Within GGA-PBEsol, Pt3NiGeSi3 [Pm] (+1.5% shear strain between [001] and [010]) is found to have a mean distance to the nearest neighbour of 2.377 Å, a shortest distance from Pt to its first shell of neighbours of 2.345 Å and a longest distance from Pt to its first shell of neighbours of 2.960 Å.
MgCdSn2O4 [P3m1] (on the lattice of MgCdZn2O4) was studied in GGA-PBEsol, where its mean distance to the nearest neighbour equals 2.013 Å and its mean distance from the Sn site to its 4 nearest neighbours equals 2.152 Å.
A two-dimensional structure of SnSiS2Se2 (+6% biaxial strain in its plane) was studied in r²SCAN, where its mean distance to the nearest neighbour equals 2.496 Å, its height between the outermost atoms equals 2.771 Å, its shortest distance from Sn to its first shell of neighbours equals 2.641 Å and its longest distance from Sn to its first shell of neighbours equals 2.730 Å.
YMn2O4 [C2/c] (+2% biaxial strain in the (001) plane, other dimensions held) was studied in GGA-PBE (remark: not the ground state), where its mean distance to the nearest neighbour equals 2.044 Å, its shortest distance from Y to its first shell of neighbours equals 2.263 Å and its longest distance from Y to its first shell of neighbours equals 2.296 Å.
Y3AlN4 [R-3m] (on the lattice of Y3ScN4) was studied in GGA-PBE, where its mean distance to the nearest neighbour equals 2.387 Å and its mean distance from the Al site to its 6 nearest neighbours equals 2.283 Å.
Mo2S3Te [Imm2] (+1.6% uniaxial strain along [100], other dimensions held) was studied in PBE+D3(BJ), where its mean distance to the nearest neighbour equals 2.449 Å, its shortest distance from S to its first shell of neighbours equals 2.384 Å and its longest distance from S to its first shell of neighbours equals 2.428 Å.
Within GGA-PBE, In2GaAs3 [P3m1] (on the lattice of In2GaSb3) is found to have a mean distance to the nearest neighbour of 2.770 Å and a mean distance from the As site to its 4 nearest neighbours of 2.817 Å.
Ba2TiRuO6 [P4/mmm] (+1.5% biaxial strain in the (100) plane, other dimensions held) was studied in GGA-PBE, where its mean distance to the nearest neighbour equals 2.189 Å, its shortest distance from Ti to its first shell of neighbours equals 2.009 Å and its longest distance from Ti to its first shell of neighbours equals 2.040 Å.
Within GGA-PBEsol, Ge2C3 [R3m] (on the lattice of Si2C3) is found to have a mean distance to the nearest neighbour of 1.738 Å and a mean distance from the Ge site to its first shell of neighbours of 1.839 Å.
VMnAl2B2 [Amm2] (+2% biaxial strain in the (001) plane, other dimensions held) was studied in GGA-PBEsol, where its mean distance to the nearest neighbour equals 2.055 Å, its shortest distance from B to its first shell of neighbours equals 1.743 Å and its longest distance from B to its first shell of neighbours equals 1.743 Å.
TaFeSb [F-43m] (on the lattice of VFeSb) was studied in GGA-PBE, where its mean distance to the nearest neighbour equals 2.509 Å and its mean distance from the Ta site to its 4 nearest neighbours equals 2.509 Å.
Within GGA-PBE, scheelite LaNbO4 (+1.5% shear strain between [110] and [001]) is found to have a mean distance to the nearest neighbour of 1.980 Å, a shortest distance from Nb to its first shell of neighbours of 1.874 Å and a longest distance from Nb to its first shell of neighbours of 1.876 Å.
Within DFT-LDA, Mn2FePd3 [Cmmm] (+3.6% shear strain between [100] and [001]) is found to have a mean distance to the nearest neighbour of 2.578 Å and a shortest distance from Fe to its first shell of neighbours of 2.578 Å.
Within rev-vdW-DF2, Mo2SeTe3 [P3m1] (+2.4% biaxial strain in the (0001) plane, other dimensions held) is found to have a mean distance to the nearest neighbour of 2.690 Å, a shortest distance from Te to its first shell of neighbours of 2.736 Å and a longest distance from Te to its first shell of neighbours of 2.747 Å.
Pb2CGe [R3m] (on the lattice of Sn2CGe) was studied in GGA-PBE, where its mean distance to the nearest neighbour equals 2.362 Å and its mean distance from the Pb site to its first shell of neighbours equals 2.334 Å.
A two-dimensional structure of MoSSe (-1.5% biaxial strain in its plane) was studied in r²SCAN, where its mean distance to the nearest neighbour equals 2.435 Å, its height between the outermost atoms equals 3.384 Å, its shortest distance from Se to its first shell of neighbours equals 2.517 Å and its longest distance from Se to its first shell of neighbours equals 2.524 Å.
A sheet of TaS2 was studied in GGA-PBE, where its mean distance to the nearest neighbour equals 2.481 Å, its height between the outermost atoms equals 3.064 Å, its lattice constant a equals 3.379 Å and its mean distance from the S site to its 3 nearest neighbours equals 2.481 Å.
Within GGA-PBE, TiN [Fm-3m] (on the lattice of TiC) is found to have a mean distance to the nearest neighbour of 2.166 Å and a mean distance from the N site to its 6 nearest neighbours of 2.166 Å.
Within GGA-PBEsol, tetragonal BaFe2As2 [I4/mmm] (+2.4% biaxial strain in the (001) plane, other dimensions held) is found to have a mean distance to the nearest neighbour of 2.544 Å, a shortest distance from As to its first shell of neighbours of 2.321 Å and a longest distance from As to its first shell of neighbours of 2.321 Å.
Within GGA-PBE, MgGeZn2O4 [P3m1] (on the lattice of MgCdZn2O4) is found to have a mean distance to the nearest neighbour of 2.026 Å and a mean distance from the Ge site to its 4 nearest neighbours of 2.242 Å.
Mn4HgPb [P-6m2] (+2.4% biaxial strain in the (10-10) plane, other dimensions held) was studied in GGA-PBEsol, where its mean distance to the nearest neighbour equals 2.655 Å, its shortest distance from Hg to its first shell of neighbours equals 2.650 Å and its longest distance from Hg to its first shell of neighbours equals 2.985 Å.
InGaAl2N4 [Pm] (+2% biaxial strain in the (001) plane, other dimensions held) was studied in GGA-PBE, where its mean distance to the nearest neighbour equals 1.959 Å, its shortest distance from In to its first shell of neighbours equals 2.127 Å and its longest distance from In to its first shell of neighbours equals 2.199 Å.
PbGe3 [P3m1] (on the lattice of SnGe3) was studied in GGA-PBEsol, where its mean distance to the nearest neighbour equals 2.511 Å and its mean distance from the Pb site to its 4 nearest neighbours equals 2.633 Å.
ZrMoN2 [R-3m] (on the lattice of ZrTiN2) was studied in GGA-PBEsol, where its mean distance to the nearest neighbour equals 2.185 Å and its mean distance from the Mo site to its 6 nearest neighbours equals 2.176 Å.